crystal; space group; system; method; ionization potential [eV]
beryllium mercury sulfide (BeHgS2); #160; (11-20) surface, film thickness 3.7 Å; HSE12; 7.12
KCNSe; Pbcm; (010) surface, 16.7 Å film; r²SCAN; 5.83
Rb2TeCl2Br4; #87; (101) surface, film thickness 6.1 Å; r²SCAN; 6.34
lithium strontium arsenide (Li4SrAs2); #166; (11-20) surface, film thickness 8.7 Å; r²SCAN; 3.82